According to PBEsol+SOC, the tetragonal Ge2Rh2U(100) surface [P4/nmm, no. 129] (6.2 Å film) (remark: not the ground state; doubtful: the cell's symmetry or starting geometry may have kept it from a lower structure) has a highest spin moment of any atom of 1.977 μB.
At the r2SCAN+rVV10 level, a neutral Sb-on-Ge antisite (6-fold site) in Ge2Sb4STe7 [Cm] (42-atom cell) shows a calculated HOMO-LUMO energy gap ΔE_HL of 0.000 eV.
According to hybrid DFT (HSE06), the V_Ta^× defect (6-fold site) in monoclinic C3CoS6Ta6 [C2/m, no. 12] (32-atom cell) has an electronic density of states near the Fermi level (within about 0.4 eV) of 0.237 states/eV per atom, a spin polarisation near the Fermi level of 2.26 %, a cell spin magnetic moment of 5.035 μB and a highest spin moment of any atom of 2.477 μB.
According to vdW-DF-C09, the Hf_Ca defect in orthorhombic CaIrLa [Pnma, no. 62] (1 in 8) (remark: doubtful: it includes the strain energy of another functional's geometry) has a ΔE_sub of 0.70 eV.
At the DFT-PBEsol level, TaIrRhZn [I-4m2] shows a C33 of 359.3 GPa, a C44 of 128.8 GPa and a Poisson's ratio (Voigt–Reuss–Hill average) of 0.331.
According to DFT-PBEsol, orthorhombic AgCsKSb [Ama2, no. 40] has an E_f of -0.36 eV atom⁻¹.
According to DFT-PBEsol, the Rh_Zn defect in GeO3Zn ilmenite (1 in 8) has a ΔE_sub of 3.72 eV.
According to r2SCAN+rVV10, a neutral Ar interstitial in Pb2GeBr6 [P-31m] (27-atom cell) has a largest host-atom relaxation distance of 0.273 angstrom.
According to DFT (LDA), the tetragonal AgNi2Si(110) surface [P4/mmm, no. 123] (7.7 Å film) has an electronic density of states near the Fermi level (within about 0.2 eV) of 0.473 states/eV per atom.
At the DFT (r2SCAN) level, a (100) thin film of Ga3Pd (about 8 Å thick, with Al for the outermost Ga) (remark: doubtful) shows an electronic density of states near the Fermi level (within about 0.2 eV) of 0.348 states/eV per atom.
According to DFT-PBEsol, the monoclinic Al2Pd8Sb(100) surface [C2/m, no. 12] (13.2 Å film) has an electronic density of states near the Fermi level (within about 0.2 eV) of 0.418 states/eV per atom.
At the BEEF-vdW level, the (11-20) surface of BaNiGe2 [R-3m] (14.2 Å film) (remark: doubtful) shows an electronic density of states near the Fermi level (within about 0.2 eV) of 0.649 states/eV per atom.
At the DFT-PBEsol level, the Ru_Rh defect in trigonal Al3Cu2Hf3Rh [P31m, no. 157] (1 in 6) shows an electronic density of states near the Fermi level (within about 0.4 eV) of 0.670 states/eV per atom.
According to DFT (r2SCAN), orthorhombic GaMg [Cmcm, no. 63] has an E_f of -0.18 eV atom⁻¹. When GaMg (I41/a) is measured, the formation enthalpy is -26 kJ/mol (referred to solid Mg and solid Ga).
According to MS-B86bl, the orthorhombic BFe(100) surface [Cmcm, no. 63] (8.5 Å film) has an electronic density of states near the Fermi level (within about 0.2 eV) of 0.660 states/eV per atom, a spin polarisation near the Fermi level of -46.17 % and a highest spin moment of any atom of 2.149 μB.
According to DFT (r2SCAN), the V_Nb^× defect (site 2 of 5) in tetragonal MoNb14Rh [P4/mmm, no. 123] (32-atom cell) has an electronic density of states near the Fermi level (within about 0.4 eV) of 0.948 states/eV per atom.
According to HISS, a (11-20) film of MgYPt4Al2 (about 9 Å thick (on the ordered crystal's own axes)) has a calculated band gap of 0.00 eV.
According to DFT-PBEsol, trigonal Ba3FeO6Sb2 [P-3m1, no. 164] (remark: not the ground state) has an electronic density of states near the Fermi level (within about 0.4 eV) of 0.433 states/eV per atom, a spin polarisation near the Fermi level of -52.80 %, a Hill-averaged shear modulus G_H of 37.32 GPa, a VRH Young's modulus of 97.45 GPa, a C11 of 152.2 GPa and a C12 of 63.26 GPa.
According to BEEF-vdW, the (10-10) surface of NiAuIn2 [P-3m1] (14.4 Å film) has an electronic density of states near the Fermi level (within about 0.2 eV) of 0.429 states/eV per atom.
According to DFT (r2SCAN), rhombohedral AsBaLaSe [R3m, no. 160] has a Hill-averaged shear modulus G_H of 30.70 GPa, a VRH Young's modulus of 76.65 GPa, a C11 of 90.43 GPa, a C12 of 27.65 GPa, a C13 of 34.44 GPa and a C33 of 83.09 GPa.
According to r2SCAN+SOC, a neutral vanadium-on-platinum antisite in orthorhombic PtRhV2 [Cmmm, no. 65] (32-atom cell, from the pure elements) has a formation energy of 1.61 eV.
According to r2SCAN+D3(BJ)-ATM, Cd substituting for Cu (site 5 of 5) in AgCu7 [P2/m] (1 in 28) (remark: doubtful: it includes the strain energy of another functional's geometry) has a ΔE_sub of 0.22 eV.
At the OFR2 level, a (11-20) film of MgZn2P2 (about 8 Å thick (on the ordered crystal's own axes), with Cd for the outermost Zn) shows an electron affinity of 3.85 eV.
At the DFT (LDA) level, the C_N defect (next to 2 Al, 1 In, 1 Sc and 2 Y) in monoclinic AlInN4ScY [Cm, no. 8] (1 in 16) shows a cell spin magnetic moment of 0.989 μB and a highest spin moment of any atom of 0.466 μB.
According to DFT (r2SCAN), the orthorhombic MoNbW2(010) surface [Immm, no. 71] (6.7 Å film) has an E_vac − E_F of 4.74 eV.
According to DFT (r2SCAN), a (11-20) thin film of Br6CrMgRb (about 10 Å thick, with I for the outermost Br) has an ionization potential of 6.47 eV.
At the PBEsol+D3 level, LaBi3In4O12 [Pm] (remark: doubtful: it includes the strain energy of another functional's geometry) shows an E_f of -1.79 eV atom⁻¹.
At the DFT-PBEsol level, monoclinic ordered Ba0.25Sr0.75CuO2 [Cm, no. 8] shows an E_f of -1.78 eV atom⁻¹.
At the DFT-PBEsol level, the V_In^× defect (site 3 of 3) in orthorhombic In5Sc3 [Cmmm, no. 65] (32-atom cell, In-rich) shows a formation energy of 1.68 eV.
At the DSH level, Y substituting for Nb in palmierite-type Ba3Nb2O8 [R-3m] (1 in 4) (remark: doubtful) shows a calculated largest energy gap near the Fermi level of 3.053 eV and a calculated HOMO-LUMO energy gap ΔE_HL of 3.053 eV.
According to DFT (r2SCAN), Pb substituting for In in MnRh2In [Fm-3m] (1 in 8) (remark: not the ground state; doubtful) has a cell spin magnetic moment of 37.18 μB.
According to DFT (r2SCAN), the hexagonal CoS2Ti6(10-10) surface [P-62m, no. 189] (11.6 Å film) (remark: doubtful) has a surface energy per unit area of 1.39 J/m².